DFT results

- GaPt₃B [R32, No. 155], (0001) face: RPA, on RPBE's structures adsorption energy of CO in the RPA -0.59 eV
- BiScCa [I4/mmm, No. 139], neutral V(Bi) center, Bi-rich: r²SCAN+rVV10 defect formation energy 4.09 eV
- MnP-type PdGe: revTPSS density 9.43 g/cm³, states at Fermi level 0.26 per eV per atom
- Tl4Sb [P4/mcc]: r²SCAN+rVV10 volume 30.6 Å³/atom